Computed values

crystal; space group; case; method; remark; result
Cd₂ZnMg₃S₃Se₃; Cm; -; PBE; -; "ρ 3.806 g/cc; mean distance to the closest neighbouring atom 2.482 angstrom; length of lattice vector a 7.195 angstrom; b lattice parameter 12.48 angstrom; c-axis lattice parameter 7.176 angstrom; conventional unit cell angle β 109.5 °"
Al₂CoMn; -; (110) thin film, approx. thickness 8 Å, In instead of the outermost Al; PBEsol; -; E_vac − EF 4.34 eV
GaAl2; C2/m; (100) surface, 14.0 Å film; LDA; doubtful: it includes the strain energy of another functional's geometry; surface formation energy 0.84 J/m^2
ordered Sn₀.₂₅Si₀.₇₅O₂; Cmmm; neutral oxygen vacancy (next to 1 O, 2 Si and 1 Sn), 24-atom supercell, elemental reference states; LDA; doubtful: it includes the strain energy of another functional's geometry; ΔEf 4.17 eV
CuPt-ordered Ga₀.₅Al₀.₅As(112̄0); R3m; film 8.0 angstroms in thickness; LDA; -; EA 4.17 eV
SrCaSn; Pnma; (010) surface, 10.3 Å film; HSE06@PBE; -; calculated band gap 0.55 eV
In; I4/mmm; (101) surface, 12.9 Å film; MS2; -; electronic density of states near the Fermi level (within about 0.2 eV) 0.477 states/eV per atom
InSc₂YN₄; I4̄m2; germanium substitutional on indium, doped at 1 in 5, biaxially strained by -0.75% in the (001) plane; PBEsol; -; substitution energy E_sub 0.93 eV
Bi₂SSeTe; R3m; 2D sheet, 2-layer slab; PBE+D3; doubtful; EA 4.64 eV
WNb₂TaO₈; P1̄; -; r²SCAN; -; calculated band gap 0.00 eV
AlScGaBN₄; Aem2; -; PBE; doubtful; hole conductivity effective mass (directional harmonic mean) 0.924 mₑ
NiPtHf₂Ge₂; R3m; -; SevenNet-0 (machine-learned potential); without LO-TO splitting; highest phonon wavenumber at q = 0 (without LO–TO splitting) 202 cm⁻¹